Formula  Space group  System  Method  Remark  Result
Pt(cyclo[C(CH2)CHCHCHCH])(CH3)3 adsorbed on Si-terminated PtSi(011) (axes b < a < c)  -  -  rev-vdW-DF2  a pose with a barely broken bond is lower; some starts fell apart, so it may be short-lived  smallest bond length between C of the adsorbate and Si of the surface 1.94 Å; longest Pt-C bond length in the adsorbate 2.39 Å; length of the longest C-C bond within the adsorbed species 1.48 Å
RuSi  Pm-3m  bound Cl–vacancy pair, with the vacancy on the Ru site,, Cl adjacent to 6 Si and 2 Ru  r²SCAN  -  Cl vibrational energy ħω (lowest of three modes, frozen host lattice) 23 meV; ħω_2 of Cl in the frozen host (ω1 ≤ ω2 ≤ ω3) 29 meV; vibrational quantum hν of Cl in a rigid host (stiffest of three modes) 36 meV
wurtzite Zn0.67Mg0.33O with hafnium substituted on 4.17% of cation sites and a compensating cation-vacancy concentration of 4.17% of cation sites  -  zero stress, single Zn28Mg16Hf2O48 SQS, monodomain state  GGA-PBEsol  not checked against measurements  elastic constant C11 175 GPa; elastic constant C12 106 GPa; elastic constant C13 91 GPa; elastic constant C33 122 GPa; elastic constant C44 42 GPa
Ru(CO)3/Ru(0001)  -  -  rev-vdW-DF2  -  net Bader charge of the adsorbate -0.86 e; Δφ on adsorption at 1.02 nm² per adsorbate 0.37 eV; wavenumber of the stiffest harmonic adsorbate mode 1784 1/cm
monoclinic HfO2  P2_1/c  H_i center, charge 0, spin 1/2, about C1 symmetry, nucleus: O with 4 Hf at 2.12 to 2.25 Å and 1 H at 2.20 Å, 2.2 Å from the atom with the most spin  r2SCAN on HSE06 geometries  this charge is never the stable one  ¹⁷O CQ -0.72 MHz; local spin population from Voronoi analysis 0.048 electrons
otherwise H-covered Si(001)-2×1, with one Sn atom just under the site  -  reaction SiHCl3(g) → SiHCl2* + Cl* (dissociative adsorption) at the two atoms of one dimer (bare Si and bare Si), 2.36 nm² cell  RPBE//r2SCAN+rVV10  not checked against measurements  precursor-state adsorption energy before reaction (negative = bound) 0.16 eV; E(product) − E(separated reactants) -1.57 eV
clean Si-Co-Si trilayer-terminated CoSi2(111)  -  N atom (bonded to H, and to 3 Si of the surface) of intact adsorbed NH, 0.91 nm⁻² coverage  r2SCAN+rVV10  a bond of the surface opens  length of the N–H bond 1.02 Å; minimum N–Si bond distance to the substrate 1.95 Å; largest N(adsorbate)–Si(surface) bond distance 1.99 Å; vertical distance above the highest heavy atom of the adsorbate-free surface 0.7 Å
Si–Ge bond-breaking reaction of water with SiH2(GeH3)-GeH3 (a cluster mimicking SiGe) promoted by F⁻(aq)  -  microsolvated by 3 extra waters, 1 mol/L etchant, associative route, not the most favorable path found  ωB97M-V/SMD//B3LYP-D4  this method missed its lab check; rough, as a constrained structure stands in for a saddle; ωB97M-V's barriers for Ge and SiGe are far above those from measured etch rates  free energy of activation ΔG_act (25 °C, max. rise from reactants or any prior minimum) 89.4 kJ/mol
the reaction IrH(PF3)4* → Ir(PF3)4* + H* on Al/Ir-terminated IrAl(110)  -  -  rev-vdW-DF2  this method puts whole depositions too far uphill  energy change of the surface reaction, each species adsorbed on its own -1.20 eV
SiO2 on Si(001) (model 2)  -  Si atom (bonded to 5 O at 1.65 to 1.84 Å; 1.8 Å from the defect's centre; 2.3 Å into the amorphous SiO2 from the interface) at an O dangling bond (backed by one Si) (charge -1; 2.6 Å into the amorphous SiO2 from the interface) in a stack  PBEsol ΔSCF on HSE06 geometries  atoms' shifts narrowly missed their lab check; one small model of the interface; the frozen core made Si's shifts 12% too large in test molecules  defect-induced shift in the Si 2p binding energy of the same atom -1.22 eV; initial-state part of the defect-induced Si 2p BE shift (same atom, with vs. without the defect) -1.06 eV; core-hole screening contribution to the Si 2p shift with respect to the same atom in the absence of the defect -0.16 eV
stack of MoSe2, MoSe2 and WSe2 (bottom to top) in AbA BcB AbA stacking  -  bottom-up stacking notation, uppercase anions, strained into a commensurate 1×1 cell  LDA  not checked against measurements  theoretical band gap 1.0 eV
CHCHCHCHC* → CHCHCHC* + CH* on Al/Rh-terminated RhAl(110)  -  -  harmonic transition-state theory on RPBE//rev-vdW-DF2  -  log10 of the forward rate constant in s⁻¹ at 200 °C -5.1; log10 of the forward rate constant in s⁻¹ at 300 °C -1.9; log10 of the forward rate constant in s⁻¹ at 400 °C 0.3; lg(k_rev/s⁻¹) at 300 °C, site-normalised, unit coverages 4.6
IrF6* dissociation to IrF5* + F* on Si/Ir(111) with 7.8 Si atoms/nm²  -  surface cell area 1.03 nm²  r2SCAN+rVV10//rev-vdW-DF2  the same calculation in rev-vdW-DF2 missed its lab check on clean surfaces' barriers; the surface itself rearranges; it binds differently on the clean surface; further bonds break past the saddle  ΔΔE_TS (covered − clean, each vs. gas phase) -2.37 eV
Cl-doped 2H-WS2 (P63/mmc) with 1.56% of S sites substituted (5.7×10²⁰ cm⁻³)  -  non-SOC calculation, bulk layered phase, ordered array of charge-neutral dopants, undoped lattice constants from r2SCAN+rVV10  LAK on r2SCAN+rVV10 geometries  not checked against measurements; its carriers are neither clearly free nor bound  doping-induced valence band edge shift (aligned at the host cores) -0.024 eV; spectral weight retained by the valence band edge 99 %; percentage contribution of chlorine to the valence band maximum (VBM) 0.2 %; spin splitting at the top of the valence band (E_minority − E_majority) 0.027 eV
WC  P-6m2  freestanding [0001]-oriented nanowire, 1.06 nm in diameter,, 24 atoms per unit cell, composition W12C12  r²SCAN  magnetic here, unlike the bulk, perhaps spuriously  average relaxation-induced bond strain with respect to the ideal as-cut geometry -2.1 %; max. NW cross-sectional width (nucleus to nucleus) 8.6 Å
one excess Ru atom in hydrogenated a-SiCN at 21 at.% H  -  defect charge +1, EF at mid-gap, mean over cells (lowest-energy site in each)  DD-PBE0 on r2SCAN geometries  not checked against measurements; the glass is a bond-switching model; the guest binds to a flaw of the glass in some cells; the glass settled further in some cells  E_sol (ref. free Ru atom) -4.25 eV
4-formula-unit SrTiO3 perovskite supercell with 1 La substituted for Sr and 1 Al for Ti  -  lowest-energy configuration found, (110) film under 0% biaxial strain, space group P1, pseudocubic axes with a ≤ b  PBEsol on r2SCAN+rVV10 geometries  not checked against measurements; for one orientation of the dopants; its symmetry isn't settled  average Born effective charge of Sr along the a axis 2.59 e; mean Born effective charge Z*bb of Sr 2.53 e; Born effective charge along c averaged over all Sr ions 2.65 e; average Born effective charge of La along the a axis 4.11 e; mean Born effective charge Z*bb of La 4.39 e; Born effective charge along c averaged over all La ions 4.31 e
amorphous InGaZnO_x (In/Ga/Zn molar ratio 2/1/2)  -  Ga atom (bonded to 4 O; 3.41 Å from the defect) at an O vacancy holding one H (charge +1; as H on metal; the missing O was bonded to 3 In and 1 Ga; nearest metals Ga at 1.9 Å, In at 2.2 Å, In at 2.4 Å, In at 2.5 Å and Ga at 3.4 Å)  LAK on r2SCAN geometries  such values missed their lab check; a learned potential made the glass  C_Q (e²qQ/h) of ⁷¹Ga -22.1 MHz
ZB GaAs  -  K_Ga center  r²SCAN  -  N_unpaired (q = 0) 0.0; N_unpaired (q = -1) 1; N_unpaired (q = -2) 0.0; local magnetic moment on the K atom in charge state -1, within its PAW sphere 0.03 Bohr magnetons
MoN  Pnma  interstitial Ni  r²SCAN  -  Bader charge on Ni 0.24 e; Ni site moment, m(Ni) 0.0 Bohr magnetons; relaxation volume 12.2 Å³; d_min(Ni-N) 1.81 Å
α-cristobalite SiO2(101) with 4.9 single silanols per nm²  -  C atom (in C6H20HfN3O3Sn; bonded to 3 H and N; C-N 1.45 Å; one of 4 alike) of the adsorbed product of the step Sn-O-H* + Hf(NMe2)4 → Sn-O-Hf(NMe2)3* + HNMe2 (earlier: SnCl4 binds at O-H and loses Cl as HCl, then H2O replaces the grafted group's Cl with OH, releasing HCl (three times)), coverage 0.61 per nm²  r2SCAN ΔSCF on r2SCAN+rVV10 geometries  its lab check passed, but had no case like this; the product may have lower forms  carbon 1s ionisation energy referred to the adsorbate-free surface's vacuum level after calibration against a single measured line 291.08 eV
an O vacancy near the interface of HfO2 on Ge(001)  -  0.4 Å into the amorphous HfO2 from interface 1, the upper (001) face of Ge against HfO2, total charge +1, reaction: H in the O vacancy → the vacancy + H on a nearby anion  r2SCAN + transition-state theory with a kT/h prefactor  one path at one site in one model; may include a change elsewhere in the stack; not checked against measurements  log10 kf (kf in s⁻¹, ZPE-corrected) at 125 °C 4.9; log10 kf (kf in s⁻¹, ZPE-corrected) at 400 °C 8.4; log10 k_−1 (k_−1 in s⁻¹, reverse step, ZPE-corrected) at 125 °C -7.8; log10 k_−1 (k_−1 in s⁻¹, reverse step, ZPE-corrected) at 400 °C 0.9
NiAl  Pm-3m  step edge parallel to [1-10] between (110) terraces, (5 5 -1) vicinal, 14.3 Å terraces, step height 1 layer, no reconstruction, 2nd-lowest-energy edge termination (PBEsol, midpoint μ), min. CN = 7 at Ni, Al deficit 0.5 atoms/period vs bulk + terraces  RPBE on rescaled PBEsol geometries  such dipoles came out smaller than the few measured ones  electric dipole moment of one repeat length of step (positive for work function change ΔΦ < 0) 0.132 D
Ti interstitial in a-Ru70Ta30  -  largest interstitial voids as initial sites, relaxed, arithmetic mean over sites  r²SCAN  not checked against measurements; a learned potential made the glass  incorporation energy with respect to bulk Ti -0.83 eV